r2SCAN ΔSCF on r2SCAN+rVV10 geometries gives an F atom (bonded to Cl, and to Al of the surface) of intact adsorbed ClF3 on clean α-Al₂O₃(0001) (coverage 0.73 per nm²) (remark: its lab check passed, but had no case like this; at best metastable, as a reacted form is lower; less sure, as electrons probably drifted into a level that the hole pulls down) a F 1s core-level binding energy (CLBE, from the surface's pre-adsorption vacuum level, aligned to one measured peak) of 691.33 eV. HSE06 ΔSCF on r2SCAN+rVV10 geometries predicts that a surface F atom (bonded to Ga of the adsorbate; 1.1 Å below the adsorbate-free surface's top heavy atom) beside reacted GaEt3 (split into C4H10FGa (with F from the slab, with no bond to the surface) and C2H5 (on Si)) on 2×1-reconstructed Si(100) slab with both atoms of every dimer singly F-terminated (coverage 0.85 per nm²) (remark: its lab check passed, but had no case like this; other products may be lower) has a F 1s core-level binding energy (CLBE, from the surface's pre-adsorption vacuum level, aligned to one measured peak) of 689.92 eV. HSE06 ΔSCF on r2SCAN+rVV10 geometries gives an F atom (bonded to Si of the surface) of reacted MoF6 (split into CH3F5Mo (with CH3 from the slab, with no bond to the surface) and F (on Si)) on amorphous SiO2 with 2.1 OSiMe3 and 2.1 OH per nm² (coverage 0.69 per nm²) (remark: its lab check passed, but had no case like this; one small patch, and a learned potential made the glass; the surface is metastable, as it has a lower form; other products may be lower) a F 1s core-level binding energy (CLBE, from the surface's pre-adsorption vacuum level, aligned to one measured peak) of 691.54 eV. HSE06 ΔSCF on r2SCAN+rVV10 geometries gives an F atom (bonded to W, and to Hf of the surface; one of 3 alike) of intact adsorbed WF6 on hydroxylated monoclinic HfO₂ (1̄11) facet with 2.3 terminal OH and 2.3 μ-OH groups per nm² (coverage 0.76 per nm²) (remark: its lab check passed, but had no case like this) a F 1s core-level binding energy (CLBE, from the surface's pre-adsorption vacuum level, aligned to one measured peak) of 690.06 eV. RPBE ΔSCF on r2SCAN+rVV10 geometries gives an F atom (bonded to Mo, and to Ru of the surface; one of 3 alike) of intact adsorbed MoF6 on Ru(0001) surface with a 1/4 ML p(2×2) oxygen adlayer in hcp hollow sites (coverage 0.99 per nm²) (remark: its lab check passed, but had no case like this; partly dissociated, with a bond stretched by over 18%) an EB(F 1s) (EF = 0, calibrated to one experimental line) of 683.40 eV. RPBE ΔSCF on r2SCAN+rVV10 geometries gives an F atom (in F3W; bonded to W, and to Mo of the surface; one of 2 alike) of the adsorbed product of the step WF4* → WF3* + F* (earlier: WF6 dissociates at its bond to F, then the fragment gives F to the face) on clean Mo(110) surface (coverage 0.89 per nm²) (remark: its lab check passed, but had no case like this; the product may have lower forms) an EB(F 1s) (EF = 0, calibrated to one experimental line) of 684.49 eV.